hybrid DFT (HSE06) gives the Vac_Si-In_Si complex in c-Si (charge -1, spin 1, about D3d symmetry, nucleus: Si with 4 Si at 2.35 to 2.36 Å, 3.91 Å from the atom with the most spin, mean of 12 alike) (remark: rough, as it's sensitive to the k-mesh; the isotropic part lacks core polarization) a ²⁹Si HFC A_xx (principal value of smallest magnitude) of -3.61 MHz, an intermediate-magnitude principal value of the ²⁹Si hyperfine tensor of -3.71 MHz and a largest-magnitude principal component of A(²⁹Si) of -7.56 MHz.